- KCoIO6 in C2/c: r²SCAN+U ρ 4.10 g/cc, energy relative to competing phases 18 meV atom⁻¹
- Mn2CrOsO6 in R3: r²SCAN+U ρ 6.82 g/cc